{"formula": "amorphous InGaZnO_x (In/Ga/Zn molar ratio 3/2/1)", "case": "In atom (bonded to 6 O; 3.73 Å from the defect) at an O vacancy (charge +2; the missing O was bonded to 1 In, 1 Ga and 1 Zn; nearest metals In at 2.2 Å, Ga at 2.5 Å, Zn at 2.7 Å, Zn at 2.7 Å and In at 3.5 Å)", "xc": "LAK on r²SCAN geometries", "remark": "such values missed their lab check, which had only other elements; a learned potential made the glass; the sign means little, as η is near 1", "quadrupole coupling C_Q of ¹¹⁵In [MHz]": 59}
{"formula": "amorphous indium-zinc oxide (2:1 In:Zn)", "case": "In atom (bonded to 5 O at 2.07 to 2.50 Å), non-defective cell, melt-quench realization 7", "xc": "r²SCAN", "remark": "such values missed their lab check, which had only other elements; a learned potential made the glass", "quadrupole coupling C_Q of ¹¹⁵In [MHz]": 196, "field-gradient asymmetry η": 0.14}
{"formula": "amorphous In-Ga-Zn oxide (In:Ga:Zn = 5:1:6)", "case": "In atom (bonded to 6 O; 3.74 Å from the defect) at an O vacancy holding one H (charge -1; as H on metal; the missing O was bonded to 4 In; nearest metals In at 1.5 Å, In at 2.1 Å, In at 2.2 Å, In at 2.5 Å and Zn at 3.7 Å)", "xc": "HSE06 on r²SCAN geometries", "remark": "such values missed their lab check, which had only other elements; a learned potential made the glass; it may ionize in a larger cell; metals trap two of the electrons, and in HSE06 such forms are almost never as stable as charge +1", "quadrupole coupling C_Q of ¹¹⁵In [MHz]": 270}
{"formula": "amorphous In2O3", "case": "In atom (bonded to 6 O at 2.09 to 2.34 Å), defect-free, quenched sample 6", "xc": "r²SCAN", "remark": "such values missed their lab check, which had only other elements; a learned potential made the glass", "quadrupole coupling C_Q of ¹¹⁵In [MHz]": 162, "field-gradient asymmetry η": 0.70}